DFT results

We ran RPBE on Ir_2 cluster on the clean ZrN(100) surface (most stable structure located, not reacted with the substrate) (remark: the same calculation in r2SCAN+rVV10 missed its lab check) and found that its binding energy per atom against isolated adatoms (positive if bound) is 0.28 eV, its energy to detach one atom as an isolated adatom is 0.57 eV, its energy per atom relative to the bulk metal is 1.42 eV and its binding energy per atom against free atoms (positive if bound) is 5.11 eV. When gas-phase WOCl4(C2H4) fragmenting into WOCl3(C2H4) and atomic chlorine is calculated with ωB97M-V//ωB97X-D3(BJ) (remark: not checked against measurements), the bond dissociation energy at 0 K is 2.54 eV. When tetragonal (P42/nmc) ZrO2 with N on 3.12% of the anion sites and H on 3.12% of the anion sites (supercell of Zr32O60N2H2, σij = 0 for all components) is calculated with DFT-r2SCAN (remark: not checked against measurements), the mean optical permittivity is 5.25. When interstitial O next to interstitial O in monoclinic HfO2 (space group P21/c) (in its lowest form at each charge) is calculated with DD-r²SCAN (remark: not checked against measurements), the lowest principal value of the elastic dipole (positive if it expands the crystal) (charge +2, Fermi level at the valence band top) is 4.2 eV, the middle principal value of the elastic dipole (positive if it expands the crystal) (charge +2, Fermi level at the valence band top) is 13.2 eV and the highest principal value of the elastic dipole (positive if it expands the crystal) (charge +2, Fermi level at the valence band top) is 16.7 eV. We ran rev-vdW-DF2 on H atom transfer from adsorbed CH2NH to the Si-terminated (112) surface of tetragonal MoSi2, leaving CH2N* and found that its N-H distance in the transition state (breaking bond) is 1.54 Å, its magnitude of the transition state's imaginary frequency (rigid slab) is 1352 cm-1, its net Bader charge on the adsorbate in the transition state is -1.78 e and its zero-point correction to the forward barrier is -0.17 eV. When NH3* → NH2* + H* on Cp-precovered Rh(111) (1.3 Cp/nm²) (surface cell area 1.57 nm²) is calculated with RPBE//rev-vdW-DF2 (remark: not checked against measurements), the reaction energy (each species adsorbed separately) is 0.24 eV. When C_i in beta-Ga2O3 (space group C2/m) (M_tot = 1 μ_B at q = +1, M_tot = 0 μ_B at q = 0, metastable state at q = +1) is calculated with DFT-r2SCAN (remark: one charge is never the lowest (negative U); such barriers missed their lab check, and real ones can be far lower), the classical capture barrier from the configuration-coordinate curves (electron capture at charge +1) is 0.01 eV and the Marcus capture barrier (electron capture at charge +1) is 0.01 eV. When Hf_Ga in zinc-blende GaP ([defect] = 1×10²⁰ cm⁻³, q = +1, ignoring scattering from mobile carriers) is calculated with r²SCAN + T-matrix and Boltzmann transport (remark: this method missed its lab check on dopants that give free carriers; the defect's scattering is probably a little low), the lattice thermal conductivity at 200 K is 43.9 W/(m K), the lattice thermal conductivity at 400 K is 24.7 W/(m K) and the lattice thermal conductivity at 600 K is 17.8 W/(m K). When the reaction N-H* + RuCpEt(CO)2 → N-RuEt(CO)2* + CpH (RuCpEt(CO)2 = dicarbonyl(cyclopentadienyl)(ethyl)ruthenium) on amorphous Si3N4 surface with 4.3 NH2 nm⁻² and 4.3 NH nm⁻² (1.16 nm² supercell) is calculated with optB88-vdW//r²SCAN+rVV10 (remark: r2SCAN+rVV10 missed its lab check on barriers; a higher saddle may lie on the way; its edge-sharing tetrahedra may be unusually reactive; one patch of a glass that a learned potential made; the slab has a lower form), the activation barrier (from the adsorbed state) is 1.55 eV and the transition-state energy (relative to the separated reactants) is 0.62 eV. We ran PBE0-D3(BJ)//ωB97X-D3(BJ) on the ionizing electron collision that splits a free CdS molecule to give S + Cd⁺ + 2e (remark: not checked against measurements) and found that its thermochemical threshold energy at 0 K is 9.84 eV. When MoO2Cl2 adsorbed on a full inhibitor layer of butylphosphonic acid (bound by BuPO3H2 + OH* → PC4H10O3* + H2O; 3.4 per nm²) on OH-terminated a-MoO3 (4.1 OH/nm²) as a model for molybdenum native oxide (1.46 nm² supercell) is calculated with transition-state theory on r²SCAN+rVV10 (remark: not checked against measurements; one patch of a glass that a learned potential made; with estimated vibrations), the log10 of the rate constant of molecular desorption in s⁻¹ (250 °C) is 11.7. When a Zn atom (neighbours O at 1.90, 1.95, 2.02 and 2.02 Å; nearest metal Ga at 2.81 Å; 2.21 Å from the defect) at an O vacancy (charge +2; the missing O was bonded to 1 Ga and 2 Zn; nearest metals Ga at 1.8 Å, Zn at 2.1 Å, Zn at 2.2 Å, Ga at 3.2 Å and Zn at 3.5 Å) in amorphous Ga-Zn-O with Ga:Zn = 1:1 is calculated with LAK on r²SCAN geometries (remark: such values missed their lab check; a learned potential made the glass), the quadrupole coupling C_Q of ⁶⁷Zn is -15.8 MHz and the field-gradient asymmetry η is 0.88. When an O atom (bonded to 1 In, 1 Ga and 1 Zn; 3.21 Å from the defect) at an O vacancy holding one H (charge -1; as H on metal; the missing O was bonded to 1 In, 1 Ga and 2 Zn; nearest metals Ga at 1.9 Å, In at 2.2 Å, Zn at 2.2 Å, Zn at 2.7 Å and Zn at 3.6 Å) in a-InGaZnO4 obtained at a quenching rate of 270 K ps⁻¹ is calculated with HSE06 on r²SCAN geometries (remark: such values missed their lab check; a learned potential made the glass; it may ionize in a larger cell; metals trap two of the electrons, and in HSE06 such forms are almost never as stable as charge +1), the quadrupole coupling C_Q of ¹⁷O is -4.22 MHz. When interstitial N at the coincidence interface of NiAl(110) with Si-terminated 3C-SiC(111) (one solute atom per 1.16 nm², matched at 10:14 surface cells, rotated by 10.9°, SiC strained by 1.4% and -0.6%) is calculated with RPBE (remark: the same calculation in r2SCAN missed its lab check; an idealized interface, with no sites tried inside the SiC; includes a transfer of charge that parted faces wouldn't have), the Rice-Wang change in the work of separation per solute atom (negative if embrittling) (solute on the SiC fracture surface) is -0.08 eV. When a t-ZrO2 (110) slab in vacuum (P42/nmc, 6 cation layers) (indices based on a 3.6 × 3.6 × 5.2 Å unit cell, -3% in-plane biaxial strain, no adsorbates) is calculated with r²SCAN+rVV10 (remark: not checked against measurements; it may have no barrier to the lower form; only metastable), the surface stress along the cell's 4.93 Å edge (positive if tensile) is 5.19 N/m, the surface stress perpendicular to the cell's 4.93 Å edge (positive if tensile) is 6.43 N/m and the magnitude of the shear surface stress along the cell's 4.93 Å edge is 0.04 N/m. We ran HSE06 ΔSCF on r²SCAN geometries on Sn_As in zinc-blende GaAs (charge -1, atom: Ga with 3 As at 2.46 Å and 1 Sn at 2.53 Å, 2.5 Å from the defect) (remark: such values missed their lab check, which had only other elements; one k-point can split like atoms by about 0.3 eV) and found that its core-level Ga 2p binding-energy shift (relative to the perfect crystal) is -0.70 eV. When Hf2Ag (space group I4/mmm) is calculated with DFT-PBEsol, the lattice constant a is 3.180 Å and the lattice constant c is 11.821 Å. When the gas-phase protolysis Ir(acac)(CO)2 + CH3OH → Ir(CH3O)(CO)2 + Hacac (Hacac: acetylacetone (enol), acac: acetylacetonate) is calculated with PW6B95-D3(BJ)//ωB97X-D3(BJ) (remark: the same calculation in ωB97M-V missed its lab check on transition metals' reaction enthalpies), the reaction enthalpy at 298 K is 141.2 kJ/mol. When the reaction Hf(NEtMe)4 → C12H31HfN4* + H* (by C-H scission; Hf(NEtMe)4 = tetrakis(ethylmethylamido)hafnium) at a full inhibitor layer of bis(dimethylamino)dimethylsilane (bound by SiMe2(NMe2)2 → SiC6H17N2* + ½ H2; 1.9 per nm²) on bare Ru(0001) surface (1.57 nm² supercell) is calculated with r²SCAN+rVV10 (remark: the inhibitors move aside, over an unknown barrier), the Bader charge of the reacting C atom at the transition state is -0.16 e and the Bader charge of the reacting H atom at the transition state is -0.06 e. We ran CCSD(T)//ωB97X-D3(BJ) on the gas-phase DEA reaction PbOF + e⁻ → PbO⁻ + F (remark: not checked against measurements) and found that its thermochemical threshold energy at 0 K is 1.85 eV. When P_Si in HfSiO4 (space group I41/amd) (total magnetization (μB): 1 for q = -4, 0 for q = -5) is calculated with HISS (remark: it has rearranged away from the named sites; one charge is never the lowest (negative U); an unsure charge correction; such values missed their lab check), the relaxation energy (charge -4, from the geometry of charge -5) is 2.08 eV and the relaxation energy (charge -5, from the geometry of charge -4) is 2.03 eV. When SiMe4 adsorbed on hydroxylated α-Al2O3(0001), with 15.3 bridging OH per nm² (non-dissociative adsorption, θ = 0.73 nm⁻²) is calculated with HSE06-D3//r²SCAN+rVV10 (remark: not checked against measurements), the adsorption energy (negative if bound) is -0.55 eV. When gaseous Ru(CO)3 (name: tricarbonylruthenium) is calculated with ωB97M-V//ωB97X-D3(BJ), the Ru 4d share of the orbital emptied by vertical ionization is 78 %, the Ru 5s share of the orbital emptied by vertical ionization is 10 %, the C 2p share of the orbital emptied by vertical ionization is 5 % and the root-mean-square radius of the orbital emptied by vertical ionization is 1.3 Å. We ran DLPNO-CCSD(T)/CBS//B3LYP-D4 plus ωB97M-V/SMD solvation with no outer waters and a literature proton hydration energy on the aqueous equilibrium [VO2Cl(OH)]⁻ + Cl⁻ + H⁺ ⇌ [VO2Cl2]⁻ + H2O (remark: not checked against measurements, and ωB97M-V/SMD's mean absolute error on binding constants is 8.1 log units; a large T1 diagnostic) and found that its log10 of the equilibrium constant at 25 °C is 9.7.